Simulation summary

Ga₃Rh₄Y [R3̄m, #166]; DFT-r2SCAN; density 9.77 g/cm^3; energy above the convex hull of competing phases 23 meV/atom; cohesive energy (E_coh) 5.09 eV atom⁻¹; density of states at the Fermi energy 0.24 per eV per atom
NiTiSm [P4/nmm, #129]; DFT-r2SCAN; density 7.22 g/cm^3; energy above the convex hull of competing phases -32 meV/atom; density of states at the Fermi energy 0.80 per eV per atom
FeMnSi₂ [P2₁, #4]; DFT-r2SCAN; density 6.10 g/cm^3; energy above the convex hull of competing phases 40 meV/atom; cohesive energy (E_coh) 4.60 eV atom⁻¹; density of states at the Fermi energy 0.50 per eV per atom
barite-type barium fluoroberyllate; DFT-r2SCAN; density 4.49 g/cm^3; energy above the convex hull of competing phases -98 meV/atom; cohesive energy (E_coh) 5.50 eV atom⁻¹
scandium(III) selenide [Fddd, #70]; DFT-r2SCAN; density 4.47 g/cm^3; energy above the convex hull of competing phases -100 meV/atom; cohesive energy (E_coh) 5.10 eV atom⁻¹; vs experiment: density = 4.55 g/cm³ (Sc2S3 type, orthorhombic, 298 K), cohesive energy = 4.91 eV per atom (heats of formation)
Pb₂Li₂S₃ [P3̄m1, #164]; r2SCAN+rVV10; density 5.67 g/cm^3; energy above the convex hull of competing phases 98 meV/atom; cohesive energy (E_coh) 3.60 eV atom⁻¹
Lu₂Se₂S [R3̄m, #166]; rev-vdW-DF2; density 7.07 g/cm^3; energy above the convex hull of competing phases 87 meV/atom
Zn₃N₄Te [Pmn2₁, #31]; DFT-r2SCAN; density 6.27 g/cm^3; cohesive energy (E_coh) 3.10 eV atom⁻¹
BeHg₃Se₄ [I4̄2m, #121]; r2SCAN+rVV10; density 7.59 g/cm^3; energy above the convex hull of competing phases 38 meV/atom; cohesive energy (E_coh) 2.50 eV atom⁻¹
CaNi4Zn [Cmmm]; r2SCAN+rVV10; density 6.88 g/cm^3; energy above the convex hull of competing phases 0 meV/atom; cohesive energy (E_coh) 4.08 eV atom⁻¹; density of states at the Fermi energy 0.72 per eV per atom
strontium orthogermanate [I4/mmm, #139], treated as non-magnetic; DFT-r2SCAN; density 5.70 g/cm^3; cohesive energy (E_coh) 5.36 eV atom⁻¹
MoW₃₁ [Fm3̄m, #225]; DFT-r2SCAN; density 18.92 g/cm^3; energy above the convex hull of competing phases 0 meV/atom; cohesive energy (E_coh) 7.90 eV atom⁻¹; density of states at the Fermi energy 0.35 per eV per atom